Computed values

formula; system; functional; result
gaseous LuI2⁺; singlet, cation of: lutetium diiodide; ωB97X-D3(BJ); "Lu partial atomic charge (Hirshfeld) 1.06 e; charge on each iodine atom by Hirshfeld partitioning -0.03 e"
gaseous LuMe3⁺; doublet, cation of: trimethyllutetium; ωB97X-D3(BJ); "Lu partial atomic charge (Hirshfeld) 1.05 e; least positive q_Hirshfeld on one Me ligand -0.17 e; most positive Hirshfeld partial charge among the CH3 ligands 0.29 e; spin population (Hirshfeld) of the lutetium atom 0.14; minimum Hirshfeld spin population on a single methyl ligand 0.02; highest methyl ligand spin population (Hirshfeld) 0.82"